DFT results

At the r2SCAN+rVV10 level, TiO2-ended tetragonal SrTiO3(001) after HCl adsorption at 7.4 per nm² on the bare surface (1.21 nm² cell) (remark: a rebuilt layer, which a real surface needn't reach) shows a q_H from Bader charge analysis, averaged over added H with 1 O in the first coordination shell of 0.60 e and a mean H-O bond distance for added H coordinated to 1 O of 0.972 Å.
At the r2SCAN+rVV10 level, AlN(0001), with OH on three in four of the top Al atoms and H2O on the rest, after adsorbing 4.0 HF per nm² (1.00 nm² cell) (remark: a rebuilt layer, which a real surface needn't reach; the polar slab has an unscreened field; the starting surface has a lower form) shows a q_H from Bader charge analysis, averaged over added H with 1 N in the first coordination shell of 0.41 e and a mean H-N bond distance for added H coordinated to 1 N of 1.029 Å.
According to r2SCAN+rVV10, initially bare 4H-SiC(11-20), after adsorbing 3.7 H per nm² (1.07 nm² cell) has a q_H from Bader charge analysis, averaged over added H with 1 C in the first coordination shell of 0.04 e and a mean H-C bond distance for added H coordinated to 1 C of 1.098 Å.
According to r2SCAN+rVV10, the surface formed by adsorbing HBr on bare Cu2O(111) at an areal density of 7.3 nm⁻² (1.24 nm² cell) (remark: a rebuilt layer, which a real surface needn't reach) has a q_H from Bader charge analysis, averaged over added H with 1 O in the first coordination shell of 0.61 e and a mean H-O bond distance for added H coordinated to 1 O of 0.975 Å.